Computed values

reaction SiH₂F(g) → SiHF(g) + H(g) / PBE0-D3(BJ)//ωB97X-D3(BJ) (remark: not checked against measurements) / bond dissociation energy at 0 K 2.55 eV
pristine NiSi(010) in the Pnma setting with b as the smallest lattice parameter, N atom (bonded to 2 C and Si, and to Si of the surface) of intact adsorbed SiMe3(NMe2), surface coverage 0.89 nm⁻² / RPBE ΔSCF on r²SCAN+rVV10 geometries (remark: not checked against measurements; the thin slab distorts; the surface is metastable, as it has a lower form) / core-level N 1s binding-energy shift (relative to N bonded to 2 C and Si in gaseous SiMe3(NMe2), after adding the adsorbate-free surface's work function) 1.12 eV
the gas-phase dissociative electron attachment e⁻ + TaCl3(OtBu) → TaCl2(OtBu) + Cl⁻ / ωB97M-V//ωB97X-D3(BJ) (remark: not checked against measurements; spin-contaminated) / thermochemical threshold energy at 0 K 0.65 eV
exchange reaction Pt(CH₃)₂(CO)₂(g) + BH₃(g) → PtH(CH₃)(CO)₂(g) + BH₂CH₃(g) / r²SCAN-D4//ωB97X-D3(BJ) (remark: not checked against measurements) / activation enthalpy at 298 K (from separated reactants, singlet path) -5.4 kJ/mol
gaseous MoBr2, name: molybdenum dibromide / ωB97X-D3(BJ) / harmonic wavenumber (mode 1 of 3 in ascending order) 50 cm-1 / harmonic wavenumber (mode 2 of 3 in ascending order) 259 cm-1 / harmonic wavenumber (mode 3 of 3 in ascending order) 328 cm-1
the reaction TiBr4* + SiCl3* → TiBr3* + SiBrCl3* on Si-terminated TiSi(210) (axes b < c < a) / harmonic transition-state theory on r²SCAN+rVV10//rev-vdW-DF2 (remark: the same calculation in rev-vdW-DF2 missed its lab check on barriers; close to its periodic image, so may depend on the cell's size; a lower path, on which other bonds change too, may exist; the barrier may be too low, as DFT didn't follow the whole path) / log10 of the forward rate constant in s⁻¹ (200 °C, per site at unit coverages) -6.4 / log10 of the forward rate constant in s⁻¹ (300 °C, per site at unit coverages) -3.2 / log10 of the forward rate constant in s⁻¹ (400 °C, per site at unit coverages) -0.9 / log10 of the backward rate constant in s⁻¹ (300 °C, per site at unit coverages) 7.7
H⁻ + AlH(OSiH₃) dissociation channel of isolated AlH₂(OSiH₃)⁻ / ωB97M-V//ωB97X-D3(BJ) (remark: not checked against measurements) / dissociation energy at 0 K 3.11 eV
gaseous ZnCl(dmae), name: chloro(2-dimethylaminoethoxo)zinc / ωB97M-V//ωB97X-D3(BJ) / change in the cation's energy on relaxing from the neutral's geometry (the cation is rearranged) -0.91 eV
cubic O₃Y₂ (Ia-3), Sn incorporated on the Y sublattice, Wyckoff 8a site, 6-fold coordinated by O, mean neighbour distance 2.28 Å / DD-RSH-CAM / distance from the Sn atom to its nearest neighbour, O (charge +1) 2.10 Å / displacement of the Sn atom from the lattice site (charge +1) 0.00 Å / distance from the Sn atom to its nearest neighbour, O (charge -1) 2.44 Å / displacement of the Sn atom from the lattice site (charge -1) 0.02 Å / distance from the Sn atom to its nearest neighbour, O (charge -2) 2.39 Å / displacement of the Sn atom from the lattice site (charge -2) 0.48 Å
Al₂Cu (I4/mcm), free-standing wire, 1.91 nm across and running along [001],, 96-atom Al₆₄Cu₃₂ repeat unit / RPBE on rescaled r²SCAN geometries (remark: this method missed its lab check on elements' work functions) / work function 4.24 eV
amorphous In-Ga-Zn oxide (In:Ga:Zn = 10:1:1), H atom (of a hydroxyl; nearest O at 0.990 and 1.57 Å; its O has In at 2.08 Å (which has 5 O), In at 2.20 Å (6 O), In at 2.58 Å (7 O)) at interstitial H (charge -1; as a hydroxyl; nearest metals In at 2.6 Å, In at 2.7 Å, In at 2.7 Å, In at 2.8 Å and In at 2.9 Å) / LAK on r²SCAN geometries (remark: such values missed their lab check, which had only other elements; a learned potential made the glass; it may ionize in a larger cell; metals trap two of the electrons, and in HSE06 such forms are almost never as stable as charge +1) / quadrupole coupling C_Q of ²H 0.204 MHz / field-gradient asymmetry η 0.01
isolated Ir adatom on W(100) / transition-state theory on r²SCAN+rVV10 (remark: this method missed its lab check on barriers; the slab's magnetism may be an artefact; the prefactor is assumed, and may be tenfold off) / rate per path of exchange with a surface atom (25 °C) 6.1e-15 s⁻¹ / rate per path of exchange with a surface atom (100 °C) 1.3e-09 s⁻¹ / rate per path of exchange with a surface atom (250 °C) 0.0015 s⁻¹ / rate per path of exchange with a surface atom (400 °C) 3.5 s⁻¹